Computed values

Calculations on a free-standing (101) slab of polar orthorhombic (Pca21) Hf0.5Zr0.5O2 with 8 cation layers (polar axis c, Hf and Zr in alternate planes, with 1 × (F⁻ added on the positive face and H⁺ added on the negative face) per 37 Å² cell) with HSE06 on r²SCAN+rVV10 geometries (remark: not checked against measurements; the bare film is only metastable) yield an adsorption energy ΔE_ads of HF on the bare slab, normalized per pair of surface charges added (negative if stabilizing) of -3.266 eV. With HSE06 on r²SCAN+rVV10 geometries, we obtain for a free-standing (101) slab of polar orthorhombic (Pca21) HfO2 with 8 cation layers (polar axis c, with 1 × (O replaced by 2 F) on each face per 36 Å² cell) (remark: not checked against measurements; includes the effect of the field from its faces' net charge; the bare film is only metastable; it may have no barrier to the lower form; only metastable) a reaction energy relative to the bare film per O replaced by 2 F, consuming HF and releasing H2O (negative if favorable) of -3.243 eV. Calculations on a free-standing ZrO2 slab (parent phase: antipolar orthorhombic Pbca, orientation: (100), cation layers: 6) (indexed on a 10.1 × 5.3 × 5.1 Å cell, with 1 HF taken up on each face per 27 Å² cell) with r²SCAN+rVV10 (remark: not checked against measurements; the bare film is only metastable) yield an average adsorption energy E_ads per HF molecule, referenced to the clean slab (negative if favourable) of -2.410 eV.